Calculated properties

We ran DFT-r2SCAN on Pd2 Si1 Y1 in Pnma, orthorhombic and found that its average vacancy-set energy is 1.50 eV.

When Fe2 Ru4 Y3 in P-1, triclinic is calculated with DFT-r2SCAN, the average vacancy-set energy is 2.12 eV.